DFT results

We ran r2SCAN+rVV10 on amorphous In70Mg30 oxide (remark: a learned potential made the glass) and found that its minimum thermal conductivity κ_min at 300 K from the Cahill model is 0.95 W m-1 K-1, its Cahill-Pohl minimum thermal conductivity at high temperature is 1.1 W m-1 K-1, its longitudinal wave velocity is 5.28 km s⁻¹ and its shear wave velocity is 2.61 km s⁻¹.
We ran r2SCAN+rVV10 on amorphous Ga30Ge10Te44Se16 (remark: a learned potential made the glass; its conductivities tend to be high) and found that its minimum thermal conductivity κ_min at 300 K from the Cahill model is 0.31 W m-1 K-1, its Cahill-Pohl minimum thermal conductivity at high temperature is 0.32 W m-1 K-1, its longitudinal wave velocity is 2.65 km s⁻¹ and its shear wave velocity is 1.48 km s⁻¹.
When amorphous 70.1HfO2-29.9Al2O3 (mol%) is calculated with r2SCAN+rVV10 (remark: a learned potential made the glass), the minimum thermal conductivity κ_min at 300 K from the Cahill model is 1.0 W m-1 K-1, the Cahill-Pohl minimum thermal conductivity at high temperature is 1.2 W m-1 K-1, the longitudinal wave velocity is 5.38 km s⁻¹ and the shear wave velocity is 2.83 km s⁻¹.
We ran r2SCAN+rVV10 on a-SiO0.348N1.101 (remark: a learned potential made the glass) and found that its minimum thermal conductivity κ_min at 300 K from the Cahill model is 1.5 W m-1 K-1, its Cahill-Pohl minimum thermal conductivity at high temperature is 2.3 W m-1 K-1, its longitudinal wave velocity is 9.48 km s⁻¹ and its shear wave velocity is 5.47 km s⁻¹.
We ran r2SCAN+rVV10 on amorphous Zn46In31Zr23 oxide (remark: a learned potential made the glass) and found that its minimum thermal conductivity κ_min at 300 K from the Cahill model is 0.96 W m-1 K-1, its Cahill-Pohl minimum thermal conductivity at high temperature is 1.1 W m-1 K-1, its longitudinal wave velocity is 5.25 km s⁻¹ and its shear wave velocity is 2.61 km s⁻¹.
When amorphous 69SiO2-31CaO (mol%) is calculated with r2SCAN+rVV10 (remark: a learned potential made the glass), the minimum thermal conductivity κ_min at 300 K from the Cahill model is 1.0 W m-1 K-1, the Cahill-Pohl minimum thermal conductivity at high temperature is 1.1 W m-1 K-1, the longitudinal wave velocity is 5.68 km s⁻¹ and the shear wave velocity is 3.26 km s⁻¹.
When amorphous 44.4HfO2-25.4SiO2-24.3ZrO2-5.8Al2O3 (mol%) is calculated with r2SCAN+rVV10 (remark: a learned potential made the glass), the minimum thermal conductivity κ_min at 300 K from the Cahill model is 0.98 W m-1 K-1, the Cahill-Pohl minimum thermal conductivity at high temperature is 1.1 W m-1 K-1, the longitudinal wave velocity is 5.20 km s⁻¹ and the shear wave velocity is 2.77 km s⁻¹.
We ran r2SCAN+rVV10 on amorphous 77GeO2-16SiO2-7Bi2O3 (mol%) (remark: a learned potential made the glass; the cells have voids) and found that its minimum thermal conductivity κ_min at 300 K from the Cahill model is 0.65 W m-1 K-1, its Cahill-Pohl minimum thermal conductivity at high temperature is 0.68 W m-1 K-1, its longitudinal wave velocity is 3.60 km s⁻¹ and its shear wave velocity is 2.09 km s⁻¹.